{"compound": "Pd3P2S8", "space_group": "P-3m1", "method": "DFT-LDA", "mean electron effective mass [m_e]": 0.98}
{"compound": "AuI", "space_group": "P42/ncm", "method": "r2SCAN+rVV10", "mean electron effective mass [m_e]": 0.52}
{"compound": "BiSb3S3Te3", "space_group": "Cm", "system": "sheet, 2 layers", "method": "DFT-LDA", "remark": "doubtful: the gap is so narrow that the bands may be inverted", "mean electron effective mass [m_e]": 0.12}
{"compound": "SrCaHfZrO6", "space_group": "I-4", "method": "GGA-PBE", "mean electron effective mass [m_e]": 0.87}
{"compound": "Cs2Ni2PdSe4", "space_group": "C2/m", "method": "GGA-PBE", "mean electron effective mass [m_e]": 0.96}
{"compound": "CsAu3S2", "space_group": "P-3m1", "method": "mBJ", "mean electron effective mass [m_e]": 0.50}
{"compound": "Y3Lu2AlO9", "space_group": "P31m", "method": "GGA-PBEsol", "remark": "doubtful", "mean electron effective mass [m_e]": 0.46}
{"compound": "NaCuHgI4", "space_group": "P222", "method": "GGA-PBE", "mean electron effective mass [m_e]": 0.30}